Computed values

With RPBE on rescaled rev-vdW-DF2 geometries, we obtain for C in-diffusion at the Ni-terminated δ-Ni₂Si(100) surface (axes b < a < c, 1.9 C atoms/nm², from its most stable site up to 2.15 Å deep to that 2.15 to 4.3 Å deep) (remark: not checked against measurements; the saddle leads to a state with a displaced host atom) an overall barrier height excluding zero-point energy of 1.31 eV.
Calculations on gaseous AlMeI2 (name: diiodo(methyl)aluminium) with binary-encounter-Bethe (BEB) theory on G0W0 levels//ωB97X-D3(BJ) (remark: not checked against measurements) yield a Maxwellian EII rate coefficient at kT_e = 2 eV of 7.9e-16 m³/s, a Maxwellian EII rate coefficient at kT_e = 3 eV of 5.9e-15 m³/s, a Maxwellian EII rate coefficient at kT_e = 5 eV of 3.4e-14 m³/s and a Maxwellian EII rate coefficient at kT_e = 10 eV of 1.5e-13 m³/s.
With HSE06 at r2SCAN's lattice, we obtain for the complex formed by a silicon-for-indium substitution and an oxygen interstitial in cubic indium sesquioxide (charge +1, C1 symmetry, local vibrational mode: the 3rd highest of 5 found about its light atoms, mainly a stretch of O-Si) (remark: its lab check passed, but had no case like this) a harm. freq. of 745 cm^-1.
With PBEsol ΔSCF on r2SCAN geometries, we obtain for an O atom (bonded to 1 Si at 1.64 Å and 2 W at 2.07 to 2.20 Å; 2.5 Å from the defect's centre; 1.6 Å into the amorphous SiO2 from the electrode's outer plane) at a W vacancy (in the electrode's outer plane) in a stack of amorphous SiO2 between W(110) electrodes with 1.8 more O per nm² (remark: atoms' shifts narrowly missed their lab check; one small model of the interface; the stack has a lower, rebuilt form; the shift's zero is unsure by a few tenths of an eV) a ΔBE(O 1s) vs. the defect-free a-SiO₂ average at 3–5.5 Å from the metal of -1.04 eV, an O 1s binding-energy shift excluding final-state screening, referenced to the average 3 to 5.5 Å from the metal in amorphous SiO₂ without the defect of 0.45 eV and an O 1s core-level shift due to final-state effects, taking as reference the mean line 3 to 5.5 Å from the metal in the defect-free amorphous SiO₂ layer of -1.49 eV.
Calculations on an O atom (in ClMoO2; bonded to Mo, and to Zn of the surface) of reacted MoO2Cl2 (split into ClMoO2 (on O and Zn) and Cl (on Zn)) on bare wurtzite ZnO(10-10) (coverage 0.75 per nm²) with HSE06 ΔSCF on r2SCAN+rVV10 geometries (remark: its lab check passed, but had no case like this; other products may be lower) yield an EB(O 1s) (adsorbate-free surface E_vac = 0, calibrated to one experimental line) of 535.59 eV and an EB(O 1s) − EB(substrate O 1s) of 0.21 eV.
With r2SCAN+rVV10, we obtain for one F atom on free-standing graphene with a divacancy rebuilt as three pentagons and three heptagons (at the transition state for passing through) (remark: bonds of the sheet break open; the spin state depends on the k-mesh) a net spin moment of 0.00 Bohr magnetons.
With optB86b-vdW on r2SCAN geometries, we obtain for Os solute in RhAl (rhodium aluminide) (space group Pm3̄m) (rich limits set by the pure elements or spontaneous vacancies, ignoring other compounds) (remark: the same calculation in r2SCAN missed its lab check) a Q (V_Rh mechanism, equilibrium, Rh-rich, from the most stable site) of 6.19 eV and an Al-rich equilibrium activation enthalpy of diffusion via V_Rh, with its most stable site as the zero of energy of 4.46 eV.
With DD-r2SCAN, we obtain for the complex formed by a magnesium-for-silicon substitution and a magnesium-for-silicon substitution in 4H-carborundum (space group P6₃mc) (on the hexagonal site of Si and the quasi-cubic site of Si, net spin 2 μB at charge 0 and 3 μB at charge -1, in a metastable form at charge -1) (remark: the spin is unsure; may be a broken-symmetry spin state; such values missed their lab check) a PL FWHM (0 K, electron capture, initial charge 0) of 0.38 eV and a photoluminescence linewidth at 0 K for recombination of a valence-band hole with the defect in charge state -1 of 0.35 eV.
Calculations on an adlayer of atomic H on Al-terminated D023-ZrAl₃(110) (1.47 nm² cell) with rev-vdW-DF2 (remark: not checked against measurements; the surface itself rearranges) yield an average formation energy per adsorbed species at 23.8 per square nanometre, relative to H₂ in the gas phase of -0.02 eV.
With DFT-PBEsol, we obtain for an adsorbed Ti6 cluster on an α-cristobalite SiO₂(101) slab with areal densities of 2.4 nm⁻² for OSi(CH3)3 and 2.4 nm⁻² for OH (lowest form found, unreacted with the surface) (remark: the same calculation in r2SCAN+rVV10 missed its lab check; may include a change of the surface itself; an atom lies within the surface; includes the cost of raising sunken adatoms to the surface; a much lower form may have been missed; rests on an intact structure that is metastable against reacting with the surface; the flat form may be barely stable, or a saddle; the heaped form may be barely stable, or a saddle; the flat form isn't level) an average adatom–adatom binding energy per atom of the cluster, isolated-adatom reference (positive = attractive) of 2.50 eV.
Calculations on a C atom (in C6H18N3Ti; bonded to 3 H and N; one of 6 alike) of the adsorbed product of the step Ti(NMe2)4 → Ti(NMe2)3* + NMe2* on W(110)-(2×1) with 0.5 ML of O in threefold hollow sites (coverage 0.88 per nm²) with r2SCAN+rVV10 (remark: the product may have lower forms) yield a C-H bond distance of 1.09 angstrom, a C-N bond distance of 1.47 angstrom and a vertical distance above the highest heavy atom of the adsorbate-free surface of 2.0 angstrom.
With rev-vdW-DF2, we obtain for the reaction SiO* → O* + Si* on Si-terminated Mo3Si(110) precovered with 11.8 O per nm² (1.35 nm² cell) (remark: this method missed its lab check on clean surfaces' barriers; the surface itself rearranges; the layer rearranges into a higher form than its reference, and a lower one may exist; the layer has a lower arrangement that the search missed; the barrier may be too high, as the path starts above the reactants' lowest state; the saddle has no imaginary mode on a rigid slab) an intrinsic activation energy of the surface step, from the adsorbed reactant of 1.29 eV.
With DFT-r2SCAN, we obtain for an O atom (bonded to 2 In and 1 Zn; 2.98 Å from the defect) at interstitial H (charge +1; as a hydroxyl; nearest metals In at 2.5 Å, In at 2.6 Å, In at 2.7 Å, In at 2.8 Å and In at 3.2 Å) in amorphous In-Zn-O with In:Zn = 5:1 (remark: not checked against measurements; a learned potential made the glass; without the cell's charged background, about 0.2 eV higher per unit of positive charge; with the core hole its sign may differ) an O 1s binding energy shift without final-state effects, relative to the O average in the defect-free film of -0.13 eV and an initial-state ΔBE(O 1s) vs. the same atom without the defect of -0.13 eV.
Calculations on the reaction Zr(dmae)2* + Hdmae(g) → Zr(dmae)3* + H* (on O) (dmae = 2-dimethylaminoethoxide) at a top Zr atom (originally bonded to 6 O) on clean monoclinic ZrO₂(1̄11) surface (1.33 nm² cell) with rev-vdW-DF2//r2SCAN+rVV10 (remark: not checked against measurements; a state may be metastable; crowded by its periodic images) yield a ligand-uptake reaction energy of -0.97 eV.
With RPBE//rev-vdW-DF2, we obtain for the reaction Ni(EtCp)2(g) + 5 H2(g) → Ni(s) + 7 C2H4(g) (remark: this method missed its lab check, putting depositions too far uphill) a reaction energy from total electronic energies of -0.03 eV, a ΔG_rxn (200 °C, each gas at 1 bar) of -1.10 eV, a ΔG_rxn (300 °C, each gas at 1 bar) of -1.43 eV and a ΔG_rxn (400 °C, each gas at 1 bar) of -1.73 eV.
Calculations on a carbon-for-aluminum substitution in wurtzite aluminium nitride (space group P6₃mc) (net spin 0 μB at charge -1 and 1 μB at charge -2, in a metastable form at charge -1) with DFT-HSE06 (remark: it has rearranged away from the named sites; one charge is never the lowest (negative U)) yield a ΔQ in the one-dimensional configuration coordinate diagram (-1/-2) of 4.80 amu^½ Å and a peak atomic displacement for the -1/-2 charge-state pair of 0.93 angstrom.
With DFT-r2SCAN, we obtain for an O atom (bonded to 4 Zn; 3.18 Å from the defect) at an O vacancy holding two H (charge +2; as one H on metal and a hydroxyl; the missing O was bonded to 2 Ga and 1 Zn; nearest metals Ga at 1.7 Å, Zn at 2.0 Å, Ga at 2.9 Å, Zn at 3.0 Å and Ga at 3.3 Å) in amorphous Ga-Zn-O with Ga:Zn = 1:5 (remark: such values missed their lab check; a learned potential made the glass) a ¹⁷O QCC (C_Q) of 2.24 MHz and a η (EFG) of 0.37.
Calculations on a Si dangling bond (backed by three Si, a centre of the Pb family) near the interface of HfO₂/SiO₂ stack on Si(110) (0.6 Å into the Si from interface 4, the lower (110) face of Si against SiO2) with TASK (remark: one site in one model; shallow levels aren't counted) yield an energetically favored charge state with EF at the VBM of silicon of 0.00 e and a stable charge state at the Si CBM of -1 e.
Calculations on the reaction Cu(acac)* + H* → Cu* + Hacac* on Al/Cu-terminated θ-CuAl2(101) (Hacac: acetylacetone (enol), acac: acetylacetonate) with optB88-vdW//rev-vdW-DF2 (remark: the same calculation in rev-vdW-DF2 missed its lab check; the surface itself rearranges; a lower path, on which other bonds change too, may exist; an earlier saddle may be higher) yield an Ea relative to separately adsorbed reactants of 1.66 eV.
With PBE0-D3(BJ)//ωB97X-D3(BJ), we obtain for the post-reaction complex of the ligand exchange RhCl₃ + In(CH₃)₃ → Rh(CH₃)Cl₂ + In(CH₃)₂Cl in the gas phase (singlet) (remark: not checked against measurements; a ground state's spin is unsure) a H − H(separated reactants) at 298 K of -306.9 kJ/mol.
With PBEsol on HSE06 geometries, we obtain for a Si dangling bond (backed by three C) with added SH (charge 0; 0.8 Å into the amorphous SiO2 from the interface at the Si face (0001) of 4H-SiC; nearest its centre are S at 0.8 Å, H at 1.3 Å and Si at 1.7 Å) in a stack of SiO2 on the polar faces of 4H-SiC (remark: atoms' shifts narrowly missed their lab check; one small model of the interface) a Si 2p ΔBE due to the defect (initial state, single atom, r = 1.7 Å from the defect centre) of 1.09 eV, a C 1s ΔBE due to the defect (initial state, single atom, r = 2.5 Å from the defect centre) of -0.01 eV, an O 1s ΔBE due to the defect (initial state, single atom, r = 2.6 Å from the defect centre) of 0.06 eV, an O 1s ΔBE due to the defect (initial state, single atom, r = 2.8 Å from the defect centre) of -0.60 eV, a Si 2p ΔBE due to the defect (initial state, single atom, r = 2.9 Å from the defect centre) of -0.03 eV and a C 1s ΔBE due to the defect (initial state, single atom, r = 2.9 Å from the defect centre) of 0.44 eV.
With r2SCAN molecular dynamics, we obtain for the recoil ejection of As from the surface of bare GaAs(110) (kick 50° from the outward normal at a random open azimuth to the As atom, which has 3 As-Ga bonds to the surface and is outermost, 1.35 nm² cell at 0 K, one trajectory after a recoil of 10.06 eV) an As restoring force (t = 139.68 fs) of 0.65 eV/Å and an As restoring force (t = 175.7 fs) of 0.30 eV/Å.
With rev-vdW-DF2//r2SCAN+rVV10, we obtain for the reaction SiHCl3(g) → SiHCl2* + Cl* (dissociative adsorption; SiHCl2 goes to the Ge atom and Cl to the Sn atom) at neighbouring atoms of two dimers in one row (bare Ge and bare Sn) on H-terminated Ge(001)-(2×1) except at the reaction site (2.56 nm² cell) (remark: not checked against measurements) an energy of adsorption before reaction, with negative values for bound states of -0.44 eV and a product energy referenced to the separated reactants of -1.27 eV.
Calculations on one Sc atom on freestanding single-layer graphene hosting a DV(555-777) defect with RPBE on r2SCAN+rVV10 geometries (remark: not checked against measurements) yield a through-plane migration barrier across the sheet from the landing site of 4.99 eV.
With DD-RSH-CAM, we obtain for a selenium-for-oxygen substitution in trigonal yttrium oxide fluoride (remark: an unsure finite-size correction; the host's gap may be too wide) a (6+/2+) CTL above the VBM of 2.89 eV and a (6+/2+) CTL below the CBM of 5.63 eV.
With DFT-r2SCAN, we obtain for Ca on Y's site next to Zr on Y's site in cubic Y2O3 (space group Ia-3) (in its lowest form at each charge) (remark: not checked against measurements) a lowest eigenvalue of the elastic dipole tensor in charge state 0 (positive for lattice expansion) of -6.4 eV, a median of the three elastic dipole tensor eigenvalues for the defect with charge 0 (positive when the crystal tends to expand) of -5.0 eV and an elastic dipole tensor, max. principal value (q = 0, > 0 for expansion) of -3.4 eV.
With r2SCAN+rVV10 with HSE06 band edges, we obtain for interstitial cobalt in 2H-molybdenum(IV) telluride (space group P6₃/mmc) (in the growth that favours it most, with chemical potentials relative to the elements of 0 eV for Co) (remark: a lower state may be missing; not checked against measurements) a formation energy in the +3 charge state with the Fermi level at the valence band maximum of 1.63 eV, a formation energy in the +1 charge state with the Fermi level at the valence band maximum of 1.04 eV, a formation energy in the 0 charge state with the Fermi level at the valence band maximum of 1.43 eV, a formation energy in the -1 charge state with the Fermi level at the valence band maximum of 2.24 eV and a formation energy with the Fermi level at midgap of 1.43 eV.
Calculations on the recoil ejection of HfCl4 from the surface of reconstructed clean monoclinic HfO₂(001) after O → 2 Cl replacement at a density of 5.7 per nm² (kick along the outward normal to the group HfCl4 as a whole with ligands that it shared with its neighbours, which has 1 Hf-O and 2 Cl-Hf bonds to the surface and whose Hf lies 1.98 Å below the highest atom, 1.06 nm² cell at 0 K, one trajectory after a recoil of 3.703 eV) with r2SCAN molecular dynamics (remark: may be off, as the trajectory didn't conserve energy well) yield a z(38.04 fs) − z(0) for HfCl₄ of 0.53 angstrom, a z(83.04 fs) − z(0) for HfCl₄ of 1.01 angstrom, a z(152.04 fs) − z(0) for HfCl₄ of 1.51 angstrom, a z(233.04 fs) − z(0) for HfCl₄ of 2.01 angstrom, a z(320.03 fs) − z(0) for HfCl₄ of 2.51 angstrom and a z(407.03 fs) − z(0) for HfCl₄ of 3.01 angstrom.
With DFT-r2SCAN, we obtain for tungsten-doped c-SrTiO₃ (Pm-3m) (W on 6.25% of Ti sites, 1.0×10²¹ W atoms per cm³) (periodic array of neutral dopants, at the undoped r2SCAN lattice, no spin-orbit coupling) (remark: the same calculation in HSE06 missed its lab check) an EF relative to the VB edge of 2.620 eV, an electron optical effective mass of 0.767 m_0 and a plasma energy Ep without background dielectric screening of 1.94 eV.
With DFT-r2SCAN, we obtain for a Zn atom (bonded to 4 O; 4.00 Å from the defect) at an O vacancy (charge 0; the missing O was bonded to 1 In, 1 Ga and 2 Zn; nearest metals In at 1.6 Å, Ga at 1.9 Å, Zn at 2.1 Å, Zn at 2.1 Å and Zn at 3.5 Å) in amorphous In-Ga-Zn-O (In:Ga:Zn = 1:3:6) (remark: not checked against measurements; a learned potential made the glass; with the core hole its sign may differ) a Zn 1s binding energy shift without final-state effects, relative to the Zn average in the defect-free film of -0.19 eV and an initial-state ΔBE(Zn 1s) vs. the same atom without the defect of 0.10 eV.
With DFT (LDA), we obtain for polar Pca2₁ HfO₂ with cation-site fractions of 3.12% Ba and 3.12% Mo (stress-free, one quasi-random Hf30BaMoO64 cell) (remark: not checked against measurements; uncertain, as one strain is very soft) a B_VRH of 215 GPa and a Hill-averaged shear modulus of 108 GPa.
Calculations on GaAs (F-43m) with Pb on 1.56% of the Ga sites (3.4×10²⁰ cm⁻³) (periodic array of neutral dopants, at the undoped r2SCAN lattice, no spin-orbit coupling) with LAK on r2SCAN geometries (remark: not checked against measurements; its carriers are neither clearly free nor bound) yield a doping-induced valence band edge shift (aligned at the host cores) of 0.002 eV, a remaining spectral weight at the top of the valence band of 99 %, a Pb character of the VBM of 0.7 % and a spin splitting at the top of the valence band (E_minority − E_majority) of 0.010 eV.